{"formula": "MgZr4O8", "sg": "R-3m", "xc": "MACE-MPA-0 (machine-learned potential)", "lowest optical phonon at the zone centre (negative if imaginary) [cm⁻¹]": -64.57}
{"formula": "WC-type MoN", "sg": "P-6m2", "xc": "MACE-MPA-0 (machine-learned potential)", "lowest optical phonon at the zone centre (negative if imaginary) [cm⁻¹]": 513.7}